Calculated properties

Q: What does DFT-r2SCAN give for CaEu2IrO6 in P21/c?
A: The principal EFG component Vzz at the Ca site is -0.85 ×10²¹ V/m², the η of the EFG at Ca is 0.62, the modulus of the calcium nuclear quadrupole coupling e²Qq/h is 0.835 MHz and the position of the highest-frequency peak in the calcium NQR spectrum is 0.172 MHz.

Task: estimate the r2SCAN+rVV10 result for La6GeBi2Te3 in C2/m.
Answer: La 5d projected DOS at the Fermi level (states/eV per La atom) 0.57, La 4f projected DOS at the Fermi level (states/eV per La atom) 0.086, Ge 4s projected DOS at the Fermi level (states/eV per Ge atom) 0.001, Ge 4p projected DOS at the Fermi level (states/eV per Ge atom) 0.089, Bi 6s projected DOS at the Fermi level (states/eV per Bi atom) 0.002 and Bi 6p projected DOS at the Fermi level (states/eV per Bi atom) 0.086

Task: estimate the r2SCAN+rVV10 shifted to the HSE06 gap result for CaMnTe2 in P-3m1.
Answer: long-wavelength refractive index 2.79, ε∞ 7.79, real refractive index (589 nm) 3.18, long-wavelength birefringence 0.011, birefringence (λ = 589 nm) 0.017 and direct absorption onset at α = 1 μm⁻¹ 2.36 eV

Task: estimate the r2SCAN+rVV10 result for PuCa2NaBr8 in P2/m.
Answer: valence-band separation Ev1 − Ev2 within the VBM spin channel 0.04 eV and E_VBM − E_VBM(opposite spin) 1.20 eV